First-principles data

Calculations on tetragonal In2AgMnS4 (space group I-42m, No. 121) with DFT (r2SCAN) yield an electronic density of states near the Fermi level (within about 0.4 eV) of 0.297 states/eV per atom, a spin polarization ratio near the Fermi energy of -48.17 % and a maximum spin magnetic moment on a single atom of 4.107 μB.

Calculations on tetragonal FeRu4Hf3 (space group P4/mmm, No. 123) with OFR2 yield an electronic density of states near the Fermi level (within about 0.4 eV) of 0.388 states/eV per atom, a spin polarization ratio near the Fermi energy of 7.39 % and a maximum spin magnetic moment on a single atom of 3.201 μB.